- bismuth sulfide (BiS2) [C2/m], +1.6% [001] uniaxial strain, lateral dimensions fixed: r2SCAN+D3(BJ) (remark: doubtful) directional harmonic mean hole mass ⟨1/mh*⟩⁻¹ 0.325 m_0
- MoCo4Cu [I422]: DFT (PBEsol) mean atomic volume 11.9 Å³/atom
- In3AlP2As2 [Cmm2]: HSE06 hybrid DFT volumetric mass density 4.746 g/cm³, mean distance to the closest neighbouring atom 2.481 Å, unit cell dimension a 8.310 Å, b lattice parameter 8.339 Å, unit-cell parameter c 5.890 Å, average nearest-neighbor distance at the 4-coordinate Al site 2.438 Å
- hafnium silicide (Hf2Si) [I4/mcm], +3% uniaxial deformation along [100]: r2SCAN meta-GGA near-Fermi-level density of states (DOS, window half-width ≈ 0.2 eV) 0.358 states/eV per atom, E_strain 11.64 meV atom⁻¹, applied uniaxial stress (σ > 0 for tension) 6.683 GPa